First-principles data

| formula | symmetry | case | method | median free path ℓ of the phonons that carry heat [nm] | median velocity of the phonons responsible for heat conduction [km s⁻¹] | median τ_ph (heat carriers) [ps] |
|---|---|---|---|---|---|---|
| brownmillerite Fe₂Ca₂O₅ | - | at a temperature of 600 K | r2SCAN+U | 10 | 3.5 | 3.0 |
| monoclinic Ca₂N₂F | C2/c, no. 15 | at a temperature of 300 K | r²SCAN | 25 | 3.3 | 7.0 |
| monoclinic MnAlO₅P | P2₁/c, no. 14 | at a temperature of 300 K | r2SCAN+U | 40 | 3.1 | 12 |
| monoclinic AuSbO₄ | Cc, no. 9 | at a temperature of 600 K | r²SCAN | 20 | 2.8 | 6.6 |
| double perovskite WCoCa₂O₆ | - | at a temperature of 300 K | r2SCAN+U | 29 | 3.1 | 7.7 |
| FeTi2O5 | C2/c | at 300 K | r2SCAN+U | 29 | 3.7 | 5.7 |
| hexagonal Nb₃YS₆ | P6₃/mcm, no. 193 | at a temperature of 300 K | r²SCAN | 66 | 3.3 | 19 |
| BaMgSn | Pnma | at 600 K | r²SCAN | 13 | 2.0 | 6.6 |
| Ba2InTaO6 | Fm-3m | at 600 K | r²SCAN | 5.5 | 2.9 | 3.0 |
| tetragonal MgAgPO₄ | I4̄, no. 82 | at a temperature of 300 K | r²SCAN | 27 | 2.0 | 10 |
| trigonal MoWSeS₃ | P3m1, no. 156 | at a temperature of 600 K | r2SCAN+rVV10 | 110 | 3.0 | 26 |
| Ba3P3N7 | P2/c | at 300 K | r²SCAN | 100 | 2.9 | 29 |